{"compound": "amorphous InGaZnO4 of low density (4.75 g/cm³)", "system": "H atom (neighbours Zn at 1.77 Å (which has 3 O), In at 1.88 Å (4 O); nearest O at 2.80 and 2.83 Å) at an O vacancy holding one H (charge 0; as H on metal; the missing O was bonded to 1 In, 1 Ga and 1 Zn; nearest metals In at 1.7 Å, Zn at 2.2 Å, Zn at 3.2 Å, In at 3.4 Å and Ga at 3.4 Å)", "method": "LAK on r²SCAN geometries", "remark": "a learned potential made the glass; this form is never the stable one in HSE06", "integrated s spin density within the atom's PAW sphere [electrons]": 0.006}